Simulation summary

## amorphous In-Ga-Zn oxide (In:Ga:Zn = 2:1:3), H atom (neighbours In at 1.97 Å (which has 4 O), In at 2.03 Å (5 O); nearest O at 2.64 and 2.78 Å) at an O vacancy holding one H (charge +1; as H on metal; the missing O was bonded to 2 In and 1 Ga; nearest metals In at 2.1 Å, In at 2.3 Å, Ga at 2.7 Å, Zn at 3.0 Å and Ga at 3.2 Å)
LAK on r2SCAN geometries results
remark: such values missed their lab check, which had only other elements; a learned potential made the glass; includes a lasting rearrangement of the glass
quadrupole coupling C_Q of ²H: 0.039 MHz
field-gradient asymmetry η: 0.31

## a-In2O3, H atom (of a hydroxyl; nearest O at 0.976 and 1.90 Å; its O has In at 2.19 Å (which has 6 O), In at 2.32 Å (6 O), In at 2.43 Å (7 O)) at interstitial H (charge +1; as a hydroxyl; nearest metals In at 2.4 Å, In at 2.7 Å, In at 2.7 Å, In at 2.8 Å and In at 2.8 Å)
HSE06 on r2SCAN geometries results
remark: such values missed their lab check, which had only other elements; a learned potential made the glass
quadrupole coupling C_Q of ²H: 0.263 MHz
field-gradient asymmetry η: 0.03

## amorphous InGaO_x (In/Ga = 1/5), H atom (neighbours Ga at 1.52 Å (which has 3 O), In at 2.30 Å (6 O); nearest O at 2.19 and 2.60 Å) at interstitial H (charge -1; as H on metal; nearest metals Ga at 1.5 Å, In at 2.3 Å, Ga at 2.3 Å, Ga at 3.5 Å and Ga at 3.5 Å)
LAK on r2SCAN geometries results
remark: such values missed their lab check, which had only other elements; a learned potential made the glass; usually not the lowest form at this charge; includes a lasting rearrangement of the glass
quadrupole coupling C_Q of ²H: 0.088 MHz
field-gradient asymmetry η: 0.23

## amorphous GaZnO_x (Ga/Zn = 1/2), H atom (neighbours Ga at 1.62 Å (which has 3 O), Zn at 1.94 Å (3 O); nearest O at 2.70 and 2.74 Å) at an O vacancy holding one H (charge -1; as H on metal; the missing O was bonded to 1 Ga and 3 Zn; nearest metals Ga at 1.8 Å, Zn at 2.1 Å, Zn at 2.2 Å, Zn at 2.8 Å and Zn at 3.2 Å)
LAK on r2SCAN geometries results
remark: such values missed their lab check, which had only other elements; a learned potential made the glass; metals trap two of the electrons, and in HSE06 such forms are almost never as stable as charge +1
quadrupole coupling C_Q of ²H: 0.073 MHz
field-gradient asymmetry η: 0.18

## amorphous InZnO_x (In/Zn = 1/5), H atom (of a hydroxyl; nearest O at 0.994 and 3.08 Å; its O has Zn at 1.91 Å (which has 4 O), Zn at 1.94 Å (4 O), Zn at 2.13 Å (5 O)) at interstitial H (charge -1; as a hydroxyl; nearest metals Zn at 2.0 Å, Zn at 2.3 Å, Zn at 2.5 Å, Zn at 2.5 Å and Zn at 2.8 Å)
r2SCAN meta-GGA results
remark: such values missed their lab check, which had only other elements; a learned potential made the glass; it may ionize in a larger cell; metals trap two of the electrons, and in HSE06 such forms are almost never as stable as charge +1
quadrupole coupling C_Q of ²H: 0.214 MHz
field-gradient asymmetry η: 0.07

## amorphous In-Ga-Zn oxide (In:Ga:Zn = 1:4:1), H atom (neighbours Ga at 1.57 Å (which has 3 O), Ga at 1.81 Å (4 O); nearest O at 2.25 and 2.31 Å) at interstitial H (charge -1; as H on metal; nearest metals Ga at 1.6 Å, Ga at 1.8 Å, Zn at 2.8 Å, Ga at 3.1 Å and In at 3.2 Å)
HSE06 on r2SCAN geometries results
remark: such values missed their lab check, which had only other elements; a learned potential made the glass; usually not the lowest form at this charge
quadrupole coupling C_Q of ²H: 0.090 MHz
field-gradient asymmetry η: 0.25

## amorphous In-Ga oxide (In:Ga = 3:1), H atom (neighbours Ga at 1.65 Å (which has 4 O), In at 1.81 Å (5 O); nearest O at 2.44 and 2.47 Å; H at 2.08 Å) at an O vacancy holding two H (charge 0; as two H on metals; the missing O was bonded to 3 In and 1 Ga; nearest metals Ga at 2.1 Å, In at 2.2 Å, In at 2.2 Å, In at 2.3 Å and In at 3.6 Å)
LAK on r2SCAN geometries results
remark: such values missed their lab check, which had only other elements; a learned potential made the glass
quadrupole coupling C_Q of ²H: 0.084 MHz
field-gradient asymmetry η: 0.31

## amorphous InGaO_x (In/Ga = 1/2), H atom (neighbours In at 1.81 Å (which has 5 O), Ga at 1.89 Å (4 O); nearest O at 2.46 and 2.49 Å) at interstitial H (charge -1; as H on metal; nearest metals In at 1.8 Å, Ga at 1.9 Å, Ga at 2.6 Å, In at 2.7 Å and Ga at 3.2 Å)
r2SCAN meta-GGA results
remark: such values missed their lab check, which had only other elements; a learned potential made the glass; usually not the lowest form at this charge
quadrupole coupling C_Q of ²H: 0.051 MHz
field-gradient asymmetry η: 0.48

## amorphous phase of In-Ga-Zn-O with 2:3:1 cation stoichiometry, H atom (neighbours Ga at 1.58 Å (which has 4 O); nearest O at 2.49 and 2.52 Å; H at 2.03 Å) at an O vacancy holding two H (charge 0; as two H on metals; the missing O was bonded to 1 In, 2 Ga and 1 Zn; nearest metals Ga at 2.0 Å, Ga at 2.2 Å, In at 2.3 Å, Zn at 2.8 Å and Ga at 3.4 Å)
r2SCAN meta-GGA results
remark: such values missed their lab check, which had only other elements; a learned potential made the glass
quadrupole coupling C_Q of ²H: 0.072 MHz
field-gradient asymmetry η: 0.04

## a-InGaZnO4 (cooling rate 270 K/ps), H atom (neighbours Ga at 1.76 Å (which has 5 O), In at 2.02 Å (5 O); nearest O at 2.46 and 2.56 Å) at an O vacancy with one H 3.6 Å away (charge -1; as H on metal; the missing O was bonded to 2 In and 1 Ga; the metals nearest to the vacant site are Zn at 1.5 Å, In at 1.9 Å, Zn at 2.1 Å, Zn at 2.6 Å and Ga at 3.0 Å)
LAK on r2SCAN geometries results
remark: such values missed their lab check, which had only other elements; a learned potential made the glass; metals trap two of the electrons, and in HSE06 such forms are almost never as stable as charge +1; includes a lasting rearrangement of the glass
quadrupole coupling C_Q of ²H: 0.062 MHz
field-gradient asymmetry η: 0.03

## amorphous In-Ga-Zn oxide (In:Ga:Zn = 2:1:1), H atom (neighbours Zn at 1.64 Å (which has 3 O), Zn at 1.73 Å (3 O); nearest O at 2.67 and 2.71 Å) at an O vacancy with one H 2.3 Å away (charge -1; as H on metal; the missing O was bonded to 1 In, 1 Ga and 1 Zn; the metals nearest to the vacant site are Ga at 1.6 Å, In at 1.8 Å, Zn at 2.6 Å, Zn at 2.9 Å and Ga at 3.4 Å)
LAK on r2SCAN geometries results
remark: such values missed their lab check, which had only other elements; a learned potential made the glass; metals trap two of the electrons, and in HSE06 such forms are almost never as stable as charge +1
quadrupole coupling C_Q of ²H: 0.077 MHz
field-gradient asymmetry η: 0.25

## amorphous InGaO_x (In/Ga = 2/1), H atom (neighbours Ga at 1.57 Å (which has 3 O); nearest O at 2.52 and 2.53 Å) at interstitial H (charge -1; as H on metal; nearest metals Ga at 1.6 Å, In at 2.5 Å, In at 2.8 Å, In at 3.0 Å and Ga at 3.2 Å)
r2SCAN meta-GGA results
remark: such values missed their lab check, which had only other elements; a learned potential made the glass; usually not the lowest form at this charge
quadrupole coupling C_Q of ²H: 0.070 MHz
field-gradient asymmetry η: 0.12

## amorphous Ga-Zn oxide (Ga:Zn = 2:1), H atom (of a hydroxyl; nearest O at 0.980 and 1.80 Å; its O has Ga at 1.87 Å (which has 5 O), Ga at 1.98 Å (5 O)) at interstitial H (charge +1; as a hydroxyl; nearest metals Ga at 2.4 Å, Zn at 2.5 Å, Ga at 2.6 Å, Ga at 3.0 Å and Ga at 3.1 Å)
HSE06 on r2SCAN geometries results
remark: such values missed their lab check, which had only other elements; a learned potential made the glass
quadrupole coupling C_Q of ²H: 0.244 MHz
field-gradient asymmetry η: 0.10

## amorphous phase of In-Ga-Zn-O with 2:1:2 cation stoichiometry, H atom (of a hydroxyl; nearest O at 0.973 and 2.12 Å; its O has Zn at 2.03 Å (which has 4 O), In at 2.08 Å (5 O)) at an O vacancy holding two H (charge +2; as one H on metal and a hydroxyl; the missing O was bonded to 2 In and 1 Zn; nearest metals In at 1.8 Å, Zn at 2.5 Å, Zn at 2.7 Å, In at 2.8 Å and Zn at 3.2 Å)
LAK on r2SCAN geometries results
remark: such values missed their lab check, which had only other elements; a learned potential made the glass; the structure isn't a minimum in HSE06; includes a lasting rearrangement of the glass
quadrupole coupling C_Q of ²H: 0.270 MHz
field-gradient asymmetry η: 0.08

## amorphous phase of In-Ga-Zn-O with 10:1:1 cation stoichiometry, H atom (neighbours Ga at 1.59 Å (which has 3 O), Ga at 1.92 Å (4 O); nearest O at 2.36 and 2.48 Å) at an O vacancy holding two H (charge 0; as two H on metals; the missing O was bonded to 2 Ga and 1 Zn; nearest metals Ga at 1.6 Å, Ga at 2.1 Å, Zn at 2.1 Å, Ga at 3.2 Å and In at 3.5 Å)
r2SCAN meta-GGA results
remark: such values missed their lab check, which had only other elements; a learned potential made the glass; includes a lasting rearrangement of the glass
quadrupole coupling C_Q of ²H: 0.084 MHz
field-gradient asymmetry η: 0.11

## amorphous InZnO_x (In/Zn = 2/1), H atom (of a hydroxyl; nearest O at 0.979 and 1.90 Å; its O has Zn at 1.96 Å (which has 4 O), In at 2.18 Å (6 O)) at interstitial H (charge +1; as a hydroxyl; nearest metals Zn at 2.4 Å, Zn at 2.5 Å, In at 2.6 Å, Zn at 2.6 Å and Zn at 3.0 Å)
HSE06 on r2SCAN geometries results
remark: such values missed their lab check, which had only other elements; a learned potential made the glass
quadrupole coupling C_Q of ²H: 0.252 MHz
field-gradient asymmetry η: 0.04